Task: estimate the PET-OMAD-S (machine-learned potential) result for a two-dimensional (2D) nanosheet of WPCl (remark: without LO-TO splitting).
Answer: top zone-centre optical mode 386 1/cm

Task: estimate the DFT (PBEsol) result for MgZnTe2 (space group P3m1) (+3% biaxial strain in the (11-20) plane) (remark: without LO-TO splitting).
Answer: top zone-centre optical mode 248 1/cm